DFT results

compound & symmetry & case & functional & remark & result \\
\hline
RhCu7 & Fm-3m & - & DFT (LDA) & - & density of states N(E) averaged over approximately E_F ± 0.2 eV 0.450 states/eV per atom \\
La2Ni2SnSiAs2 & P4mm & -0.5% biaxial strain in the (001) plane & DFT-PBEsol & - & density of states N(E) averaged over approximately E_F ± 0.2 eV 0.605 states/eV per atom; elastic strain energy 0.528 meV/atom; mean biaxial stress (tension positive) -0.805 GPa \\
Mg4RuAg3 & P4/mmm & - & DFT-PBEsol & - & density of states N(E) averaged over approximately E_F ± 0.2 eV 0.569 states/eV per atom; shear modulus (VRH average) 33.12 GPa; E_VRH 87.69 GPa; stiffness matrix element C11 99.87 GPa; stiffness matrix element C12 82.24 GPa; stiffness matrix element C13 69.41 GPa \\
Lu3Pb7 & Cmmm & - & DFT-r2SCAN & - & density of states N(E) averaged over approximately E_F ± 0.2 eV 0.442 states/eV per atom; shear modulus (VRH average) 18.65 GPa; E_VRH 50.39 GPa; isotropic Poisson ratio (VRH) 0.351; polycrystalline longitudinal elastic wave velocity v_l 2.617 km s⁻¹; polycrystalline transverse sound velocity 1.254 km s⁻¹ \\
Ga2Al2NSb3 & Cm & - & DFT-r2SCAN & - & density of states N(E) averaged over approximately E_F ± 0.2 eV 0.132 states/eV per atom \\
Fe2MnPd & Fm-3m & P = 5 GPa & DFT-HSE06 & - & density of states N(E) averaged over approximately E_F ± 0.2 eV 0.480 states/eV per atom; spin polarisation in the vicinity of the Fermi level -52.52 %; maximum local spin moment 3.740 Bohr magnetons \\
Zr2Co2Ni & Immm & under biaxial strain of +0.8% in the (001) plane & DFT-r2SCAN & - & density of states N(E) averaged over approximately E_F ± 0.2 eV 1.106 states/eV per atom; elastic strain energy 1.024 meV/atom; mean biaxial stress (tension positive) 1.446 GPa \\
MnNi5Pd2 & I4/mmm & lattice fixed to that of MnNi5Cu2 & DFT-PBEsol & - & density of states N(E) averaged over approximately E_F ± 0.2 eV 1.334 states/eV per atom; spin polarisation in the vicinity of the Fermi level 4.63 %; maximum local spin moment 2.702 Bohr magnetons \\
TaW2B4 & Immm & - & rSCAN & - & density of states N(E) averaged over approximately E_F ± 0.2 eV 0.295 states/eV per atom \\
In2Au2Sn3 & I4/mmm & under uniaxial strain of +1% in the [010] direction & DFT-PBEsol & - & density of states N(E) averaged over approximately E_F ± 0.2 eV 0.416 states/eV per atom \\
nickel disulfide & P63mc & - & rVV10 & - & density of states N(E) averaged over approximately E_F ± 0.2 eV 0.386 states/eV per atom \\
Mo3Co2NiSi3 & P3m1 & under uniaxial strain of -2% in the [1-100] direction & DFT-PBEsol & - & density of states N(E) averaged over approximately E_F ± 0.2 eV 0.597 states/eV per atom; elastic strain energy 1.693 meV/atom; uniaxial stress (+ tensile, − compressive) -2.114 GPa \\
Mn2SnGe & I4mm & - & DFT-r2SCAN & - & density of states N(E) averaged over approximately E_F ± 0.2 eV 0.613 states/eV per atom; average v_F 1.289 10⁵ m/s \\
SbBS & R-3m & lattice fixed to that of SbBSe & r²SCAN+rVV10 & - & density of states N(E) averaged over approximately E_F ± 0.2 eV 0.131 states/eV per atom \\
Y5N & R-3m & under uniaxial strain of -2.25% in the [1-100] direction & DFT-PBEsol & - & density of states N(E) averaged over approximately E_F ± 0.2 eV 1.020 states/eV per atom; elastic strain energy 3.987 meV/atom; uniaxial stress (+ tensile, − compressive) -2.237 GPa \\
SrIr2B2 & Fddd & under biaxial strain of +3% in the (001) plane & OFR2 & - & density of states N(E) averaged over approximately E_F ± 0.2 eV 0.217 states/eV per atom \\
V2MoTiN4 & P-6m2 & lattice fixed to that of V2MoCrN4 & DFT-HSE06 & - & density of states N(E) averaged over approximately E_F ± 0.2 eV 0.349 states/eV per atom; shear modulus (VRH average) 250.5 GPa; E_VRH 630.9 GPa; stiffness matrix element C11 686.2 GPa; stiffness matrix element C12 309.1 GPa; stiffness matrix element C13 250.4 GPa \\
Ti2Nb2WRu3 & P4mm & - & DFT-HSE06 & - & density of states N(E) averaged over approximately E_F ± 0.2 eV 0.348 states/eV per atom \\
Ti2ZrSe5Te & P3m1 & - & optPBE-vdW & - & density of states N(E) averaged over approximately E_F ± 0.2 eV 0.279 states/eV per atom \\
SrAu5Zn & I-4m2 & - & LDA (VWN) & doubtful: the k-mesh, or the interpolation on it, may be too coarse & density of states N(E) averaged over approximately E_F ± 0.2 eV 0.386 states/eV per atom \\
EuMnAlIn2 & P4/mmm & - & DFT-r2SCAN & - & density of states N(E) averaged over approximately E_F ± 0.2 eV 0.975 states/eV per atom; spin polarisation in the vicinity of the Fermi level 66.31 %; maximum local spin moment 6.520 Bohr magnetons \\
V2W2Mo3 & C2/m & -2.25% biaxial strain in the (001) plane & MS-B86bl & doubtful: the average over energy may be far from the value at the Fermi level itself, and can even change the other way & density of states N(E) averaged over approximately E_F ± 0.2 eV 0.503 states/eV per atom \\
VW3 & Immm & under biaxial strain of -2.4% in the (010) plane & MS-B86bl & - & density of states N(E) averaged over approximately E_F ± 0.2 eV 0.406 states/eV per atom; average v_F 7.261 10⁵ m/s \\
Sc4CdCu2Zn & R-3m & under biaxial strain of -1.5% in the (0001) plane & DFT-PBEsol & - & density of states N(E) averaged over approximately E_F ± 0.2 eV 0.882 states/eV per atom; elastic strain energy 4.724 meV/atom; mean biaxial stress (tension positive) -2.845 GPa \\
trinickel aluminide & Cmmm & - & optB88-vdW & - & density of states N(E) averaged over approximately E_F ± 0.2 eV 0.888 states/eV per atom \\
Ni2AgSn & Ama2 & - & DFT-PBEsol & - & density of states N(E) averaged over approximately E_F ± 0.2 eV 0.637 states/eV per atom \\
CuNiO2 & I4122 & under biaxial strain of +1% in the (100) plane & MS-B86bl & - & density of states N(E) averaged over approximately E_F ± 0.2 eV 0.622 states/eV per atom \\
MoCuCo & P21/m & - & HSEsol & - & density of states N(E) averaged over approximately E_F ± 0.2 eV 0.229 states/eV per atom \\
Ti2Co3Al & Cmmm & - & DFT-PBEsol & - & density of states N(E) averaged over approximately E_F ± 0.2 eV 0.735 states/eV per atom; spin polarisation in the vicinity of the Fermi level 21.87 %; maximum local spin moment 0.637 Bohr magnetons \\
TaPd3 & Pmmn & - & HISS & - & density of states N(E) averaged over approximately E_F ± 0.2 eV 0.348 states/eV per atom \\
Sr2FeIr4Ge3 & P-4m2 & [110] axis strained by +1.5%, remaining dimensions unchanged & DFT-r2SCAN & - & density of states N(E) averaged over approximately E_F ± 0.2 eV 0.492 states/eV per atom; spin polarisation in the vicinity of the Fermi level -28.60 %; maximum local spin moment 3.257 Bohr magnetons; elastic strain energy 2.662 meV/atom; uniaxial stress (+ tensile, − compressive) 3.136 GPa \\
BaLaPt & P4/nmm & lattice fixed to that of BaCaPt & BLYP & doubtful & density of states N(E) averaged over approximately E_F ± 0.2 eV 1.253 states/eV per atom \\